DFT results

L12 NiFe₃; DFT (PBE) (remark: doubtful: the cell and its end members may not have kept one structure); enthalpy of mixing ΔH_mix with respect to pure Fm-3m nickel and Fm-3m iron: -60.01 meV/atom
L10 NiFe (space group #123); SevenNet-0 (machine-learned potential) (remark: doubtful: the cell and its end members may not have kept one structure); enthalpy of mixing ΔH_mix with respect to pure Fm-3m nickel and Fm-3m iron: -63.52 meV/atom